{"compound": "CaNbO3", "space_group": "#140", "method": "AM05", "calculated bandgap [eV]": 0.00}